* rhombohedral Ca2LaFeO6 [R-3]: PBE+U largest on-site spin moment 3.147 μB
* monoclinic TiGeSiO6 [P2], uniaxial strain ε = -2.4% along [001]: rigid-ion Morse (force field) strain energy 2.603 meV/atom, longitudinal stress in uniaxial tension (+) or compression (−) -2.059 GPa
* tetragonal Pb2TiRuO6 [P4/mmm]: MACE-MPA-0 (machine-learned potential) isotropic shear modulus μ (Hill approximation) 66.85 GPa, modulus of elasticity (Hill average) 178.2 GPa, elastic stiffness coefficient c11 263.9 GPa, elastic stiffness coefficient c12 131.1 GPa, elastic stiffness coefficient c13 134.4 GPa, elastic stiffness coefficient c33 267.1 GPa
* rhombohedral Co3SeSn2S [R3m]: GGA-PBEsol magnetic moment per atom 0.13 μB per atom